[r2SCAN+rVV10] Sc4GeAs2Te4 [P2/m]: net spin moment = 0.0 μB per atom
[r2SCAN] Co3IrSi8 [Pm-3m]: net spin moment = 0.0 μB per atom
[HSEsol] Tl₂Mg₁₂Zn₁₂Te₁₃Se₁₃ [P1]: net spin moment = 0.0 μB per atom
[r2SCAN] MgGa₃Te₄ [P3̄m1]: net spin moment = 0.0 μB per atom
[r2SCAN] LiBiMg7Sn3O16 [P1]: net spin moment = 0.0 μB per atom
[r2SCAN] BaWO4 [P21/c]: net spin moment = 0.0 μB per atom
[r2SCAN+rVV10] Li₂CuAs [F4̄3m]: net spin moment = 0.0 μB per atom
[HSE06] Ge₂B₂O₅ [C2/c]: net spin moment = 0.0 μB per atom
[r2SCAN] Zn₅Re₂N₈ [P4̄]: net spin moment = 0.0 μB per atom
[r2SCAN] BaYAgTe₃ [Cmcm]: net spin moment = 0.0 μB per atom
[r2SCAN] Fe3Ni4Sb4 [P-43m]: net spin moment = 1.1 μB per atom
[HSE06+D3] AuGaO₂ [R3̄m]: net spin moment = 0.0 μB per atom
[r2SCAN+rVV10] CaMn(BO₃)₂ [R3̄]: net spin moment = 0.0 μB per atom
[r2SCAN] Mn₂As [Pnma] (remark: the magnetic order is undecided): net spin moment = 0.3 μB per atom
[r2SCAN+rVV10] Cs2Mg2(NH2)Cl5 [Amm2]: net spin moment = 0.0 μB per atom
[r2SCAN+rVV10] Cs₄PbSnGe₂ [I4̄]: net spin moment = 0.0 μB per atom